DFT results

## Ba2TcH7 [Cm]
DFT-PBEsol results
mean distance from the Tc site to its 7 nearest neighbours: 1.740 Å